{"compound": "GeSb2Se4", "system": "isolated sheet, uniaxial strain of -2% in the sheet plane, transverse to the shortest primitive vector", "method": "r²SCAN", "remark": "doubtful", "valence band maximum below the vacuum level [eV]": 4.90}